Computed values

Crystal & Case & Functional & Remark & Activation energy from the adsorbed state [eV] & Transition-state energy relative to the separated reactants [eV] & Reverse barrier from the adsorbed products [eV] \\
\hline
α-cristobalite SiO₂(101) with a single-silanol density of 4.9 nm⁻² & reaction O-Al(iBu)2* + H2O → O-Al(iBu)(OH)* + isobutane (co-reactant's ligand exchange; following O-H* + Al(iBu)3 → O-Al(iBu)2* + isobutane; the grafted Al is bonded to one O and one OH of the surface), calculated in a cell of 1.63 square nanometers & rev-vdW-DF2//r2SCAN+rVV10 & r2SCAN+rVV10 missed its lab check on barriers & 0.56 & -0.28 & 1.08 \\